crystal & space group & case & theory & result & lab value \\
\hline
Ni$_{3}$Au$_{5}$ & Cmmm & substitutional Ag impurity at the Au site (site 1 of 3), 1 of 20 replaced & DFT (PBEsol) & energy of substitution -0.01 eV & - \\
CaBiS$_{2}$Br (010) & C2/m & 8.0 Å thick film & DFT (r2SCAN) & surface energy per unit area 0.45 J/m2 & - \\
Sc$_{3}$Pt$_{2}$Sn$_{3}$ (10-10) & P-62m & 19.3 Å thick film & DFT (PBEsol) & near-Fermi-level density of states (DOS, window half-width ≈ 0.2 eV) 0.496 states/eV per atom & - \\
U$_{2}$Ni$_{2}$Sn & P4/mbm & - & DFT (PBEsol) & near-Fermi-level density of states (DOS, window half-width ≈ 0.2 eV) 1.687 states/eV per atom; spin polarization near E$_{F}$ 53.29 %; largest atomic spin magnetic moment 0.718 μB & - \\
BaLaZn$_{4}$ & P6/mmm & - & DFT (r2SCAN) & near-Fermi-level density of states (DOS, window half-width ≈ 0.4 eV) 0.723 states/eV per atom & - \\
InGaAl4As6 & P3m1 & neutral aluminum on the arsenic site (site 2 of 6), 48 atoms per supercell & DFT (r2SCAN) & mean outward NN displacement Δr around the defect 0.107 angstrom; largest displacement of a host atom 0.136 angstrom & - \\
NiAsO$_{4}$ & I4$_{1}$md & - & GAM & largest atomic spin magnetic moment 0.826 μB & - \\
TaCu & P4/nmm & - & DFT (PBEsol) & volume per atom 14.6 Å³/atom & - \\
Sr$_{4}$PbSe$_{5}$ & I4/m & - & DFT (PBEsol) & lowest zone-centre optic mode frequency (negative when imaginary) 45.52 cm⁻¹ & - \\
oP10-chromium tetraboride (001) & - & 4.2 Å thick film & DFT (LDA) & net magnetic moment μ 0.23 Bohr magnetons per atom & - \\
SrCu$_{2}$O$_{3}$ & Cmmm & - & MS-PBEl & near-Fermi-level density of states (DOS, window half-width ≈ 0.4 eV) 0.304 states/eV per atom & - \\
Ti3GaN2 & P63/mmc & Mn substituting for Ti (3-fold site), 1 in 24 & DFT (PBEsol) & near-Fermi-level density of states (DOS, window half-width ≈ 0.4 eV) 0.466 states/eV per atom; spin polarization near E$_{F}$ -1.73 %; M$_{tot}$ per cell 0.655 μB; largest atomic spin magnetic moment 1.160 μB & - \\
MgYGaS$_{4}$ & Imma & - & DFT (PBEsol) & absorption edge at α = 10 μm⁻¹ 2.680 eV; reflectivity at 589 nm 25.12 %; real refractive index (589 nm) 3.004; extinction coefficient k at 589 nm 0.116; real refractive index (193 nm) 2.443; extinction coefficient k at 193 nm 1.859 & - \\
Li$_{3}$PdGa$_{2}$Al$_{3}$ & P-62m & - & DFT (r2SCAN) & volume per atom 15.4 Å³/atom & - \\
chalcopyrite ZnSnAs2 & I-42d & Au substituting for Zn, 1 in 8 & hybrid DFT (HSE06) & theoretical maximum gap around the Fermi energy 0.253 eV; theoretical energy gap between occupied and unoccupied states 0.000 eV & undoped ZnSnAs2 (I-42d): band gap 0.7 eV \\
TaReS$_{4}$ & P-1 & substitutional Cl impurity at the S site (site 3 of 4), 1 of 24 replaced & rVV10 & energy of substitution -0.37 eV & - \\